Calculated properties

## cubic rubidium nickel fluoride
r2SCAN+U fit to orders, Monte Carlo results
T_N (fit to magnetic configurations): 168 K

## monoclinic Ag2InAlSe4 (Pc, monoclinic)
r2SCAN+rVV10 results
enthalpy of formation: -0.60 eV/atom